Simulation summary

Task: estimate the r²SCAN shifted to the HSE06 gap result for YScV2O8 [I-4m2].
Answer: threshold energy for direct absorption of 1 per micrometer 4.70 eV, calculated blueshift of the absorption onset from the bandgap 0.40 eV, threshold energy for direct absorption of 10 per micrometer 5.12 eV, direct absorption coefficient at 589 nm 0.00 per μm and η_max of an ideal 0.5 μm thick solar cell (direct transitions only) 0.0 %

Task: estimate the r²SCAN+rVV10 shifted to the HSE06 gap result for Li2(O2)Br2 [C2/m].
Answer: threshold energy for direct absorption of 1 per micrometer 3.41 eV, calculated blueshift of the absorption onset from the bandgap 0.16 eV, threshold energy for direct absorption of 10 per micrometer 8.00 eV, direct absorption coefficient at 589 nm 0.00 per μm and η_max of an ideal 0.5 μm thick solar cell (direct transitions only) 1.5 %